DFT results

A (100)-oriented surface of orthorhombic Ti2MoC3 [Pnma] (terminated by MoC (out of Ti2MoC3), with Ti2C2 (out of Ti2MoC3), Ti2MoC3 and Ti2MoC3 beneath) was studied in DFT (r2SCAN), where its isotropic part of the surface stress tensor (positive for tension) equals 2.0 N/m.
Within DFT (r2SCAN), the (010) surface of Ag3(NO3)2(N3) [Cmc21] (ending in N over NO4) is found to have an occupied surface-state energy referenced to the valence band top of 0.38 eV and an isotropic part of the surface stress tensor (positive for tension) of 0.1 N/m.